[r2SCAN ΔSCF] Ge (germanium), Ga_Ge-Si_Ge pair, at the measured lattice, charge -1, atom: Ge with 1 Ga at 2.43 Å and 3 Ge at 2.44 to 2.45 Å, 2.4 Å from the defect (remark: such values missed their lab check; one k-point can split like atoms by about 0.3 eV): Ge 2p core-level shift relative to the perfect crystal = -0.52 eV, initial-state term of ΔE_B(Ge 2p) (defective minus perfect crystal) = -0.51 eV, ΔE_B(Ge 2p) due to final-state effects (vs. the pristine host) = -0.01 eV
[HSE06 ΔSCF] fully strained Si0.5Ge0.5 on Si(001), Ge atom (bonded to 2 Si at 2.41 Å and 1 Ge at 2.58 Å; 2.1 Å from the defect's centre; 0.6 Å into the Si0.5Ge0.5 from the interface) at a Ge vacancy (charge 0; 2.1 Å into the Si0.5Ge0.5 from the interface) in a stack (remark: atoms' shifts narrowly missed their lab check; one small model of the interface): Ge 2p CLS vs. the mean BE in the defect-free Si0.5Ge0.5 interior = -0.10 eV
[r2SCAN ΔSCF] monoclinic ZrO2 (space group P21/c), Ge on Zr's site next to Ta on Zr's site, charge +1, atom: Ge with 6 O at 1.86 to 2.17 Å, part of the defect (remark: such values missed their lab check): ΔE_B(Ge 2p) relative to Ge_Zr (q = 0) = 0.16 eV, initial-state component of the Ge 2p XPS chemical shift, referenced to germanium substituting for zirconium in the 0 charge state = 0.16 eV, final-state component of the Ge 2p CLS (vs. Ge_Zr with q = 0) = 0.00 eV
[HSE06 ΔSCF] SiO2 on the (001) surface of relaxed Si0.25Ge0.75, Ge atom (bonded to 1 F at 1.75 Å, 1 Si at 2.45 Å and 2 Ge at 2.47 to 2.50 Å; bonded to the added F; 0.5 Å into the Si0.25Ge0.75 from the interface) at a Ge dangling bond (backed by two Ge and one Si) with added F (charge 0; 0.2 Å into the amorphous SiO2 from the interface) in a stack (remark: atoms' shifts narrowly missed their lab check; one small model of the interface; the alloy is an ordered stand-in): XPS binding-energy shift of Ge 2p from the same atom's defect-free value = 0.65 eV
[r2SCAN ΔSCF on HSE06 geometries] HfO2 layer on the (001) surface of germanium, Ge atom (bonded to 1 O at 1.86 Å, 1 Cl at 2.11 Å and 2 Ge at 2.45 to 2.49 Å; bonded to the added Cl; 0.8 Å into the Ge from the interface) at a Ge dangling bond (backed by two Ge and one O) with added Cl (charge 0; 0.1 Å into the amorphous HfO2 from the interface) in a stack (remark: atoms' shifts narrowly missed their lab check; one small model of the interface): XPS binding-energy shift of Ge 2p from the same atom's defect-free value = 0.34 eV
[PBEsol ΔSCF on r2SCAN geometries] AlN (aluminium nitride), Ge_Al-O_N pair, charge -2, atom: Ge with 3 N at 2.11 to 2.52 Å and 2 Al at 2.70 Å, part of the defect (remark: such values missed their lab check): ΔE_B(Ge 2p) relative to Ge_Al (q = +1) = -4.35 eV
[r2SCAN ΔSCF] α-quartz germanium oxide (space group P3121, trigonal), F_O-V_O pair, charge +1, atom: Ge with 3 O at 1.74 to 2.04 Å and 1 Ge at 2.48 Å, part of the defect (remark: such values missed their lab check): Ge 2p core-level shift relative to the perfect crystal = 0.92 eV, initial-state term of ΔE_B(Ge 2p) (defective minus perfect crystal) = 1.37 eV, ΔE_B(Ge 2p) due to final-state effects (vs. the pristine host) = -0.45 eV